{"compound": "orthorhombic CsTaSeS2", "space_group": "Cmc2_1", "method": "HSE06", "calculated bandgap [eV]": 0.8}
{"compound": "Ra2Ba4Au3Sb3", "space_group": "P-3m1", "method": "DD-r²SCANH with spin-orbit coupling", "calculated bandgap [eV]": 1.1}
{"compound": "tetragonal Y2MnBBi", "space_group": "P4/mmm", "method": "r²SCAN+rVV10", "calculated bandgap [eV]": 0.0}
{"compound": "triclinic gallium sulfide Ga3S4", "space_group": "P-1", "method": "r²SCAN+rVV10", "calculated bandgap [eV]": 0.8}
{"compound": "cubic intermetallic ScTiCo2", "space_group": "Fm-3m", "method": "r²SCAN", "calculated bandgap [eV]": 0.0}
{"compound": "orthorhombic La2BN3", "space_group": "Cmcm", "method": "r²SCAN", "calculated bandgap [eV]": 0.4}
{"compound": "hexagonal intermetallic LuYMnAl3", "space_group": "P6_3mc", "method": "r²SCAN", "calculated bandgap [eV]": 0.0}
{"compound": "Ca2Fe2O5", "space_group": "P-3m1", "method": "r²SCAN+U", "calculated bandgap [eV]": 2.0}
{"compound": "monoclinic gold tantalum fluoride Au2TaF3", "space_group": "Cm", "method": "r²SCAN", "calculated bandgap [eV]": 0.0}
{"compound": "monoclinic Si2O3NH", "space_group": "P2_1", "method": "HSE06", "calculated bandgap [eV]": 6.6}
{"compound": "triclinic bismuth ruthenium oxide BiRuO5", "space_group": "P-1", "method": "r²SCAN+rVV10", "calculated bandgap [eV]": 0.2}
{"compound": "cubic gallium ruthenium oxide Ga2RuO7", "space_group": "Pa-3", "method": "r²SCAN+rVV10", "calculated bandgap [eV]": 0.7}